1. orthorhombic Pmc2₁ MgZnO2 with Zr at 1.3×10²¹ cm⁻³ on 6.25% of Mg sites, periodically doped ordered alloy, neutral impurities, r2SCAN cell parameters from before doping, excluding SOC: DFT-r2SCAN (remark: not checked against measurements) average energy of the next-to-lowest Zr d-derived level within the conduction band, referenced to the valence-band maximum 5.81 eV, lower edge of the second-lowest Zr d resonance in the conduction band relative to the valence band maximum 5.45 eV, top of the second-lowest Zr d level in the conduction band above the valence band edge 6.46 eV, occupation of the second Zr d level from the bottom within the conduction band 0.0 %, percentage of the second-lowest Zr d level in the conduction band residing on the Zr atom 41 %
2. clean Pt(111), ordered monolayer of the carboxylic acid C13H26O2 (R-COOH → RCOO* + ½ H2, R = dodecyl), 5 × 10¹⁴ molecules/cm², 1 per cell: optB88-vdW on rev-vdW-DF2 geometries (remark: not checked against measurements; noisy by about 0.05 eV) Φ_bare 5.99 eV
3. reaction AlH3(N(CH3)3)* → AlH3* + N(CH3)3* on Al-terminated γ-TiAl(110) precovered with 3.7 CH3CH(CH3)O per nm², lateral cell area: 1.37 nm²: harmonic transition-state theory on optB88-vdW//rev-vdW-DF2 (remark: the same calculation in rev-vdW-DF2 missed its lab check on clean surfaces' barriers; the layer rearranges into a higher form than its reference, and a lower one may exist; the search may have missed a lower arrangement of the layer; the barrier may be far too high, as the top wasn't joined to the reactant; no saddle, as the path falls straight to the products; may be too fast, as any rise to the separated fragments isn't counted) base-10 logarithm of the reaction probability per incident gas molecule at 300 °C, if not blocked by the layer -5.4
4. gaseous SnCl(OH)2, name: chlorodihydroxotin: G0W0@ωB97X-D3(BJ)//ωB97X-D3(BJ) (remark: not checked against measurements) negative of the energy of occupied level 13 relative to vacuum, counted from the highest, degenerate levels grouped 24.8 eV, negative of the energy of occupied level 14 relative to vacuum, counted from the highest, degenerate levels grouped 30.5 eV, negative of the energy of occupied level 15 relative to vacuum, counted from the highest, degenerate levels grouped 30.9 eV
5. initially bare rutile GeO2(110), after adsorbing 2.8 HF per nm², 1.07 nm² cell: HSE06//r2SCAN+rVV10 (remark: sensitive to the slab's thickness) E_vac(modified) − E_vac(unmodified), each relative to the potential deep in the slab -0.21 eV
6. a-GaZnO (Ga:Zn = 1:5), O atom (bonded to 1 Ga and 3 Zn; 3.49 Å from the defect) at an O vacancy (charge 0; the missing O was bonded to 1 Ga and 2 Zn; nearest metals Zn at 1.6 Å, Zn at 1.6 Å, Ga at 2.4 Å, Zn at 2.7 Å and Zn at 2.8 Å): DFT-r2SCAN (remark: such values missed their lab check; a learned potential made the glass; the sign means little, as η is near 1) C_Q(¹⁷O) 3.22 MHz, asymmetry parameter η of the electric field gradient tensor 0.92
7. amorphous Na2Si2O5 with one added Co atom, q = +2, midgap Fermi level, mean over the most stable site in each supercell: r2SCAN+rVV10 on r2SCAN geometries (remark: not checked against measurements; a learned potential made the glass) incorporation energy with respect to bulk Co 1.12 eV, solution energy with a gas-phase Co atom as reference -3.77 eV
8. monoclinic zirconium oxide, interstitial W atom (W_i): G₀W₀@r2SCAN + r2SCAN relaxation energies (remark: a lower state may be missing; spin-orbit coupling matters here, and is left out; less sure for a partly filled d or f shell; a charge may not be stable; the host's gap may be too narrow; not converged with the cell's size; not checked against measurements) (-/2-) defect level above the top of the valence band 4.88 eV
9. AlClI adsorbed on Al-terminated D023-ZrAl3(110): rev-vdW-DF2 d(Al_ads–Zr_surf), shortest 2.70 Å, shortest Al(adsorbate)–Al(surface) bond length 2.91 Å, d(Cl_ads–Al_surf), shortest 2.63 Å, d(I_ads–Al_surf), shortest 3.02 Å, length of the Al–Cl bond in the adsorbed state 2.24 Å, length of the Al–I bond in the adsorbed state 2.63 Å
10. reaction Ti(N(CH3)2)2(NH2)(Cp)* → Ti(HN(CH3)2)(N(CH3)2)Cp(NH)* on N/Ti-terminated TiN(100): rev-vdW-DF2 (remark: further bonds break past the saddle) r(N···H) of the scissile bond in the transition structure 1.06 Å, N–H distance in the transition state, forming bond 1.66 Å, magnitude of the TS imaginary frequency with the slab atoms held fixed 94 cm-1, net Bader charge of the adsorbate at the transition state -0.49 e, zero-point energy contribution to the forward activation barrier -0.02 eV
11. wurtzite aluminium nitride in No. 186, N–Zr complex (N_i–Zr_Al), charge -1, spin 1/2, about C1 symmetry, nucleus: N with 3 Al at 1.76 to 2.00 Å and 1 Zr at 2.05 Å, part of the defect, 2.06 Å from the atom with the most spin: DFT-HSE06 (remark: this charge is never the stable one) ¹⁴N principal hyperfine coupling constant (smallest in magnitude) 14.3 MHz, nitrogen-14 hyperfine interaction tensor eigenvalue with the middle absolute value 14.6 MHz, largest-magnitude principal value of the ¹⁴N hyperfine tensor 81.3 MHz, core contribution to A_iso(¹⁴N) -22.6 MHz
12. Ni substituting for one Mo atom at a depth of 1.4 Å in Mo(100): rev-vdW-DF2 (remark: this method missed its lab check on pure metals) formation energy of substitutional Ni with respect to elemental solid Mo and ferromagnetic bulk Ni 0.51 eV
13. unsupported 5-cation-layer (111) slab cleaved from ferroelectric o-Hf0.5Zr0.5O2 (Pca21), 4 H2O adsorbed per side and 1 H⁺ moved to the negative side from the positive side for every 45 Å², alternately stacked Hf and Zr planes, polar direction parallel to c: one-shot HSE06 on r2SCAN+rVV10 orbitals and geometries (remark: not checked against measurements; some molecules are loosely bound and turn easily; sensitive to the arrangement of H) ionization potential change ΔI compared with the bare slab (bulk valence band top to vacuum level, both faces averaged) -1.56 eV
14. SiC in P63mc, recoiling C atom, 4H polytype, on one of the polytype's inequivalent sites, bonded to 4 Si, 192-atom cell at 0 K, kicked about 3° off [000-1], 3° from pointing at a bonded neighbour, on a line that passes 0.1 Å from the Si atom 1.9 Å ahead, one trajectory after a recoil of 97.2 eV: r2SCAN molecular dynamics PKA kinetic energy at t = 23.81 fs 13.35 eV, PKA kinetic energy at t = 36.34 fs 2.62 eV, PKA kinetic energy at t = 54.68 fs 2.05 eV, PKA kinetic energy at t = 80.24 fs 2.13 eV, PKA kinetic energy at t = 121.09 fs 0.62 eV, PKA kinetic energy at t = 181.48 fs 0.04 eV
15. gaseous Zn(NMe2), name: (dimethylamido)zinc: binary-encounter-Bethe (BEB) theory on Hartree-Fock orbitals with an ωB97M-V threshold (remark: this method missed its lab check) maximum of the total ionization cross section σ_ion(E) for electron collisions 11.1 Å²
16. Ge substituting for Hf near the a-HfO2/a-SiO2 interface, at a depth of 0.1 Å in amorphous HfO2 from interface 2, 7-fold coordinated by O: TASK (remark: one site in one model; not converged with the cell's size; the same calculation in HSE06 missed its lab check) U_eff (q = 0) 3.87 eV
17. bare β-Mo2N(001), ordered monolayer of the carboxylic acid C9H18O2 (R-COOH → RCOO* + ½ H2, R = octyl), 5.54 × 10¹⁴ molecules/cm², 1 per cell: BEEF-vdW on rev-vdW-DF2 geometries (remark: this kind of calculation missed its lab check; r2SCAN+rVV10's magnetism here may be an artefact; such changes were mostly too negative) work function shift ΔΦ on coating -0.81 eV
18. bare Al(111), band of the antisymmetric Mo-F stretch of F bonded to Al and Mo (mixed with the motion of the slab's own bonds; 2 modes per cell) at the reacting site after the step MoF6 → MoF5* + F*, 1.1 nm² cell: rev-vdW-DF2 (remark: not checked against measurements; the product may have lower forms; less sure, as it couples to atoms that were held) out-of-plane IR intensity per cell 0.3 km/mol
19. thermal atomic layer deposition of Rh on Rh(111) using [RhCl(CO)2]2 and (CH3)2NNH2, doses: 10 Pa for 2 s then 100 Pa for 10 s, with 5 s purges: a mean-field microkinetic model on rev-vdW-DF2 (worse than guessing on published processes) (remark: this model missed its lab check; the model has no sink for the precursor's carbon, so any that stays limits growth; whether it grows is reversed if a metal atom can join or leave the film with one halogen; unlimited, CVD-like growth from an endless supply of gas, with solid C favoured) net Rh gain per ALD cycle at a substrate temperature of 400 °C 180 atoms/nm²
20. diffusion of the pair of substitutional C and a vacancy on Si sites along the coincidence interface of tetragonal WSi2(110) with Ti-terminated TiN(111), 4:9 lattice match, 0.2° rotation, strains of 1.2% and 0.4% in TiN: RPBE (remark: the same calculation in r2SCAN missed its lab check; an idealized interface) [-111] migration barrier 1.96 eV, migration barrier in the plane, perpendicular to [-111] 1.96 eV, lowest activation energy for migration along the boundary minus that in the bulk 0.17 eV, migration barrier in the easiest direction minus the bulk's, plus the segregation energy -0.90 eV
21. wurtzite indium(III) nitride, substitutional Re impurity at the In site (Re_In): r2SCAN with HSE06 band edges + a hydrogenic model with r2SCAN's band mass (remark: an unsure finite-size correction; spin-orbit coupling matters here, and is left out; less sure for a partly filled d or f shell; this method missed its lab check) (4+/3+) defect level above the top of the valence band 0.59 eV, (4+/3+) defect level below the bottom of the conduction band 0.09 eV, (3+/2+) defect level above the top of the valence band 0.63 eV, (3+/2+) defect level below the bottom of the conduction band 0.05 eV, (2+/+) defect level above the top of the valence band 0.66 eV, (2+/+) defect level below the bottom of the conduction band 0.02 eV
22. amorphous In-Ga-Zn oxide (In:Ga:Zn = 1:3:2), O atom (bonded to 1 In and 2 Ga; 3.78 Å from the defect) at interstitial H (charge -1; as H on metal; nearest metals In at 1.9 Å, Ga at 1.9 Å, Zn at 2.0 Å, Ga at 3.1 Å and Ga at 3.3 Å): HSE06 on r2SCAN geometries (remark: such values missed their lab check; a learned potential made the glass; usually not the lowest form at this charge) C_Q(¹⁷O) 5.42 MHz
23. Ru(0001), with a quarter layer of O in hcp hollows (2×2), band of the antisymmetric Ru-O stretch of O bonded to three Ru and Ti (one mode per cell) at the reacting site after the step TiCl4 → TiCl3* + Cl*, A_cell = 1.0 nm²: rev-vdW-DF2 (remark: such values missed their lab check in r2SCAN+rVV10; the product may have lower forms) harmonic frequency 314 cm-1
24. adsorbed CN on the (100) surface of iridium, lateral cell area: 1.19 nm²: optB88-vdW//rev-vdW-DF2 (remark: lies above a mixture of thinner and denser layers in rev-vdW-DF2) integral formation energy per adsorbate at 10.9 nm⁻² coverage, vs. CH4(g), NH3(g) and H2(g) 2.59 eV
25. reaction Ru(C6H6)(chd)* → Ru(C6H6)* + chd* on Al-terminated RuAl(100) precovered with 22.3 Ru per nm², 1.61 nm² cell, chd: 1,3-cyclohexadiene: rev-vdW-DF2 (remark: this method missed its lab check on clean surfaces' barriers; the surface itself rearranges; an adsorbate's ring lies on the surface, and has nearly left its metal; it may split as it lands; the search may have missed a lower arrangement of the layer; no saddle, and the path may rise further) E_a along the proposed path (from the adsorbed reactant) 1.68 eV
26. a-InGaZnO (In:Ga:Zn = 5:1:6), O atom (neighbours Zn at 1.90 Å (which has 3 O), Zn at 1.97 Å (4 O), Zn at 2.04 Å (5 O), In at 2.48 Å (5 O); 2.96 Å from the defect) at interstitial H (charge -1; as H on metal; nearest metals Zn at 1.7 Å, In at 1.9 Å, Zn at 2.2 Å, Zn at 3.3 Å and Zn at 3.3 Å): r2SCAN ΔSCF (remark: not checked against measurements; a learned potential made the glass; usually not the lowest form at this charge; without the cell's charged background, about 0.2 eV higher per unit of positive charge) O 1s chemical shift in binding energy, referenced to the average of all O sites in the defect-free film -0.20 eV
27. bare (1-102)-oriented α-Al2O3 substrate, ordered monolayer of C6H6O (R-OH → RO* + H*, R = phenyl, H* on a surface anion), 4.11 × 10¹⁴ molecules/cm², 2 per cell: optB88-vdW on rev-vdW-DF2 geometries (remark: not checked against measurements) energy change per molecule on reaction of the gas with the uncoated surface (negative if energy is released) -2.31 eV
28. bare wurtzite ZnO(10-10), reaction Si2Cl6 → SiCl3* + SiCl3* (dissociative adsorption; SiCl3 = trichlorosilyl), 1.34 nm² cell: ωB97M-V//r2SCAN+rVV10 (remark: not checked against measurements) adsorption energy before reaction, E(adsorbed) − E(separated) -2.41 eV, reaction energy relative to the separated reactants -3.22 eV
29. one silver atom incorporated on the titanium sublattice of Ti5Si3 at 5.1 Å below the Si/Ti-terminated (0001) face: RPBE on rescaled rev-vdW-DF2 geometries (remark: the same calculation in rev-vdW-DF2 missed its lab check on pure metals; not fully relaxed) substitution energy of Ag for Ti relative to bulk Ag and bulk Ti 1.85 eV
30. a-GaZnO (Ga:Zn = 1:1), Ga atom (bonded to 4 O; 3.44 Å from the defect) at interstitial H (charge -1; as a hydroxyl; nearest metals Ga at 2.5 Å, Ga at 2.6 Å, Zn at 2.6 Å, Zn at 2.9 Å and Zn at 3.4 Å): HSE06 on r2SCAN geometries (remark: such values missed their lab check; a learned potential made the glass; metals trap two of the electrons; includes a lasting rearrangement of the glass) NQCC C_Q for Ga-71 21.1 MHz
31. diffusion of H along the Mo(110)–Ti(0001) coincidence boundary, 15:14 lattice match, 0.4° rotation, strains of 1.4% and -0.6% in Ti: DFT-PBEsol (remark: the same calculation in r2SCAN missed its lab check; an idealized interface; the defect probably lies lower away from the interface; a lower structure of the clean boundary exists) segregation energy relative to the most stable site in bulk Mo (negative = favourable) -1.10 eV
32. β-Si3N4(0001) with 6.0 NH2/nm² and 6.0 NH/nm², band of the rock of NH2 bonded to Si (mixed with the antisymmetric Si-N stretch of NH bonded to two Si; 2 modes per cell) at the reacting site before the step N-H* + SiH3(NiPr2) → N-SiH3* + HNiPr2, A_cell = 1.5 nm²: r2SCAN+rVV10 (remark: not checked against measurements; less sure, as it couples to atoms that were held) out-of-plane IR intensity per cell 5.6 km/mol